Compound  Symmetry  System  Theory  Remark  Minimum Ba–As interatomic distance in charge state +1 [Å]  Ba dopant offset from the lattice site at q = +1 [Å]
CuAu-ordered GaAlAs2  P-4m2  Ba on Ga's site, an ordered alloy  HSE  this charge state isn't settled  2.90  1.04